anion-substituted WZ Zn0.67Mg0.33O ([Se] = 8.33% of anions), stress-free, one quasi-random Zn32Mg16O44Se4 cell, single domain
functional: r2SCAN
remark: not checked against measurements
piezoelectric constant e33: 1.32 C/m²
piezoelectric constant e31: -0.55 C/m²
piezoelectric constant e15: -0.43 C/m²
piezoelectric constant e31,f of a clamped film: -1.21 C/m²

polar Pca2₁ phase of ZrO2 with 6.25 cat.% In and compensating vacancies on 1.56% of O sites, (111) film at 0% biaxial strain, one quasi-random Zr30In2O63 cell, single domain, axis 1 the long one and 3 along the polarization as counted from fluorite
functional: r2SCAN
remark: not checked against measurements
piezoelectric constant e33: -1.27 C/m²
piezoelectric constant e31: -1.74 C/m²
piezoelectric constant e32: -1.63 C/m²
piezoelectric constant e15: -0.21 C/m²
piezoelectric constant e24: 0.69 C/m²